1. 4H-SiC (P63mc), Ti on Si's site next to interstitial F, in its lowest form at each charge: DD-r2SCAN (remark: not checked against measurements) relaxation volume (charge -1, Fermi level at the valence band top) 14.0 Å³, relaxation volume (charge -1, Fermi level at the conduction band bottom) 13.6 Å³, slope of the formation energy with tensile biaxial strain in the (001) plane (charge -1, Fermi level at the valence band top) -345 meV/%, slope of the formation energy with tensile strain under uniaxial stress along [100] (charge -1, Fermi level at the valence band top, minimum over orientations) -142 meV/%, slope of the formation energy with tensile strain under uniaxial stress along [100] (charge -1, Fermi level at the valence band top, maximum over orientations) -130 meV/%